Task: estimate the r²SCAN result for P on N's site in beta-Si3N4 (space group P63/m) (on the N site with 3 Si neighbours at a mean 1.74 Å, net spin 1 μB at charge -1 and 0 μB at charge -2, in a metastable form at charge -1) (remark: one charge is never the lowest (negative U); such values missed their lab check).
Answer: photoluminescence linewidth at 0 K for recombination of a conduction-band electron with the defect in charge state -1 0.57 eV and PL FWHM (0 K, hole capture, initial charge -2) 0.51 eV